Computed values

Formula  Symmetry  System  Method  Remark  Result  measured
andalusite (Al$_{2}$SiO$_{5}$)  -  -  r²SCAN  -  κ$_{L}$ along the highest-κ direction at room temperature (r2SCAN, BTE) 14.84 W m-1 K-1  -
rhombohedral PbTiO$_{3}$  R$\bar{3}$, No. 148  -  HSE06+D3  -  maximum phonon frequency ω$_{max}$ at Γ (HSE06, no NAC) 718 1/cm; relative contribution of the most intense peak to the total infrared intensity at the HSE06 level 37 %; IR intensity of the strongest mode (HSE06) 2793 km/mol per formula unit; volume-normalized sum of all IR mode intensities calculated with HSE06 101.91 km/mol per Å³  PbTiO3 (tetragonal, P4mm): highest zone-centre phonon = 794 cm⁻¹ (single crystal, A1(LO3) mode, Raman)
tetragonal CuGa$_{3}$P$_{2}$Se$_{2}$  P$\bar{4}$m2, No. 115  -  Boltzmann equation in r2SCAN  -  Wigner coherence term as a fraction of the total lattice thermal conductivity at room temperature (r2SCAN, Boltzmann transport) 1.00 %; κ$_{L}$ anisotropy (max/min) at room temperature from the r²SCAN phonon BTE 1.81; lattice contribution to the thermal conductivity along the least conducting axis at room temperature, calculated by solving the BTE with the r²SCAN functional 6.92 W m-1 K-1; mean relative phonon linewidth at room temperature (BTE, r2SCAN) 1.30 %; isotropic average of the lattice thermal conductivity tensor at room temperature (Boltzmann transport, r2SCAN meta-GGA) 10.65 W m-1 K-1  -
cubic Sc$_{3}$SnB  Pm$\bar{3}$m, No. 221  -  r2SCAN+rVV10  -  shear modulus G 76 GPa; Young's modulus 178 GPa  -
rhombohedral HgIn$_{4}$P$_{4}$S  R3m, No. 160  temperature: 300, mass of: Hg, mass: 114.8  Boltzmann equation in r2SCAN, with Hg's mass set to 114.8  -  directionally averaged κ$_{L}$ at room temperature from the r2SCAN phonon BTE with one element's mass altered 4.92 W m-1 K-1; lattice thermal conductivity along the most conductive direction at room temperature (BTE, r2SCAN, atomic mass of one element changed) 6.30 W m-1 K-1; lowest directional κ$_{L}$ at room temperature (r2SCAN, phonon BTE, mass of one element altered) 2.16 W m-1 K-1; ratio of maximum to minimum directional lattice thermal conductivity at room temperature from the Boltzmann transport equation with r2SCAN and an altered atomic mass for one element 2.92; isotopically pure average lattice thermal conductivity at room temperature (r2SCAN, BTE, one element's mass changed) 4.94 W m-1 K-1; r²SCAN BTE mode-averaged phonon linewidth normalized by frequency at room temperature with mass substitution on one element 1.98 %  -
trigonal Hf$_{2}$ZrC$_{3}$  P$\bar{3}$m1, No. 164  -  r2SCAN, at 300 K with vibrations  -  mean atomic volume at room temperature (r²SCAN, lattice vibrations included) 12.79 Å^3/atom  -
Pd8Au2Ge  C2/m  -  r²SCAN  -  ρ$_{calc}$ 12.90 g/cc; energy above the convex hull of competing phases 24 meV/atom; cohesive energy E$_{c}$ 4.13 eV per atom; density of states at the Fermi energy 0.60 per eV per atom  -
orthorhombic NaCu$_{2}$NbS$_{4}$  Ama2, No. 40  -  r²SCAN  -  total magnetic moment per atom 0.00 μB/atom  -
defect chalcopyrite CdGa$_{2}$Se$_{4}$  I$\bar{4}$, No. 82  -  full matrix elements in PBEsol, on HSE06's bands  -  hole mobility μ$_{h}$ (full matrix elements) 47 cm2/V·s  -
monoclinic SnGeSe$_{2}$  Pm, No. 6  -  r2SCAN+rVV10  -  phonon mean free path at 50% cumulative lattice thermal conductivity at room temperature (BTE, r2SCAN) 5.3 nm; τ$_{4ph}$⁻¹/τ$_{tot}$⁻¹ for heat-carrying modes (r2SCAN-BTE, T = 300 K) 9.4 %  -
DyGaO3  Pnma  -  r²SCAN  -  ρ$_{calc}$ 8.51 g/cc; energy above the convex hull of competing phases 25 meV/atom  -
KDySe4  P4/nbm  (001) surface  r2SCAN+rVV10  4f levels left out  IP 1.28 eV  -